Computed values

Task: estimate the transition-state theory with Eckart tunneling on ωB97M-V//ωB97X-D3(BJ) result for the gas-phase insertion Sn(CH3)4 + SiHCl → Sn(SiHClCH3)(CH3)3 (remark: this method missed its lab check on rates; may be far slower at low pressure).
Answer: log10 of the high-pressure-limit rate constant (cm³ molecule⁻¹ s⁻¹) at 100 °C -17.6, log10 of the high-pressure-limit rate constant (cm³ molecule⁻¹ s⁻¹) at 200 °C -16.9, log10 of the high-pressure-limit rate constant (cm³ molecule⁻¹ s⁻¹) at 300 °C -16.4 and log10 of the high-pressure-limit rate constant (cm³ molecule⁻¹ s⁻¹) at 400 °C -16.0

Q: What does transition-state theory with Eckart tunneling on PW6B95-D3(BJ)//ωB97X-D3(BJ) give for the gas-phase protolysis Pt(MeCp)(CH3)I2 + HI → Pt(MeCp)I3 + CH4 (remark: the same calculation in ωB97M-V missed its lab check on rates)?
A: The log10 of the high-pressure-limit rate constant (cm³ molecule⁻¹ s⁻¹) at 100 °C is -31.7, the log10 of the high-pressure-limit rate constant (cm³ molecule⁻¹ s⁻¹) at 200 °C is -28.0, the log10 of the high-pressure-limit rate constant (cm³ molecule⁻¹ s⁻¹) at 300 °C is -25.6 and the log10 of the high-pressure-limit rate constant (cm³ molecule⁻¹ s⁻¹) at 400 °C is -23.8.